Calculated properties

formula	space group	case	functional	remark	result
amorphous Al$_{2}$O$_{3}$/amorphous In$_{3}$GaZn$_{2}$O$_{8}$ heterostructure	-	added F atom (bonded to 3 In at 2.20 to 2.27 Å; 6.8 Å into the amorphous In3GaZn2O8 from the other interface) at an O vacancy with added 2 F (charge 0; 6.6 Å into the amorphous In3GaZn2O8 from the interface) in a stack	r2SCAN ΔSCF on HSE06 geometries	atoms' shifts narrowly missed their lab check; one small model of the interface; includes a wider rearrangement of the stack	F 1s core-level binding energy referenced to the a-In$_{3}$GaZn$_{2}$O$_{8}$ VBM (calibrated against one experimental line) 683.23 eV
Al$_{2}$Cu	I4/mcm	random substitution of copper by iridium, 11.9 defects per 100 lattice sites, i.e. 36% of the Cu sublattice	GGA-PBEsol	-	d$_{min}$(Ir–Ir) 2.57 Å; shortest Ir–Cu distance 2.39 Å; shortest Ir–Al distance 2.48 Å; d$_{min}$(Cu–Cu) 2.28 Å; shortest Cu–Al distance 2.49 Å; d$_{min}$(Al–Al) 2.69 Å
α-cristobalite SiO2(101) with 4.9 single silanols per nm²	-	reaction O-GaEt2* + H2O2 → O-GaEt(OOH)* + C2H6 (co-reactant's ligand exchange; following O-H* + GaEt3 → O-GaEt2* + C2H6; the grafted Ga is bonded to one O and one OH of the surface), 1.63 nm² cell	r2SCAN+rVV10	-	saddle-point distance R(Ga···O) of the bond formed in the reaction 2.08 Å; saddle-point distance R(H···O) of the bond formed in the reaction 1.41 Å; saddle-point distance R(H···C) of the bond formed in the reaction 1.38 Å; transition-state O-H bond length, shorter of the two bonds broken 1.06 Å; transition-state O-H bond length, longer of the two bonds broken 1.30 Å; TS bond length of the scissile Ga-C bond 2.15 Å
O vacancy near the polar 4H-SiC/SiO$_{2}$ interfaces (model 3)	-	0.7 Å into the amorphous SiO2 from interface 1, the Si face, (0001), of 4H-SiC against SiO2, total charge 0, reaction: among the atoms of Si-Si + H2, a step that breaks H-H and forms Si-H and Si-H	r2SCAN+rVV10 + transition-state theory with a kT/h prefactor	one path at one site in one model; a more direct path may be much lower; not checked against measurements	log10(k$_{forward}$ [s⁻¹]), ZPE included, at 125 °C -3.4; log10(k$_{forward}$ [s⁻¹]), ZPE included, at 400 °C 3.5; log10 of the reverse-reaction rate per second with zero-point vibrational energy correction, 125 °C -25.9; log10 of the reverse-reaction rate per second with zero-point vibrational energy correction, 400 °C -9.8